Computed values

When Nb2Co2Ga in P4/mbm, tetragonal is calculated with MACE-MPA-0 (machine-learned potential), the shear modulus (Hill average) is 59.90 GPa, the Young's modulus (Hill average) is 163.2 GPa, the elastic constant C11 is 263.5 GPa, the elastic constant C12 is 153.8 GPa, the elastic constant C13 is 178.5 GPa and the elastic constant C33 is 234.9 GPa. We ran PET-OMat-S (machine-learned potential) on NaLiPbGeBr3Cl3 in R3, rhombohedral (2 + 2 superlattice) and found that its volume is 31 Å³ per atom. When SrLiP in P-6m2 is calculated with DFT (PBEsol), the volume is 22 Å³ per atom. When indium niobate in Cmcm, orthorhombic is calculated with DFT (r2SCAN), the formation energy is -2.4 eV per atom. When IrGe in Pnma is calculated with DFT (PBEsol), the density of states within about 0.4 eV of the Fermi level is 0.529 states/eV per atom. When WMoRuRh in P4mm (1 + 1 superlattice) is calculated with DFT (LDA), the density of states within about 0.4 eV of the Fermi level is 0.776 states/eV per atom. When Hf4MnFeIr2 in P4/nmm, tetragonal (2 + 2 superlattice) is calculated with SevenNet-0 (machine-learned potential), the formation energy is -0.7 eV per atom. When LaBr2I in P2_1/m, monoclinic is calculated with DFT (PBEsol), the hole mass (harmonic mean over directions) is 0.778 m_e, the shear modulus (Hill average) is 15.30 GPa, the Young's modulus (Hill average) is 39.03 GPa, the Poisson's ratio (Hill average) is 0.276, the longitudinal speed of sound in a polycrystal is 3.014 km/s and the transverse speed of sound in a polycrystal is 1.677 km/s.